RuFeIr4 (No. 47) by HSE -> calculated band gap 0.00 eV
YHfNi(101) (No. 129), d_slab = 14.6 Å by HSE12 -> density of states within about 0.2 eV of the Fermi level 0.638 states/eV per atom
Sc6WO12 (R-3), Na substituting for Sc, 16.7% Na by r²SCAN -> lattice constant a 9.330 Å, lattice constant c 8.846 Å, mean distance from the doped site to its 6 nearest neighbours 2.337 Å, change in volume per atom 1.858 %
NbAu2(11-20) (No. 191), d_slab = 6.9 Å by HLE17 -> density of states within about 0.2 eV of the Fermi level 0.917 states/eV per atom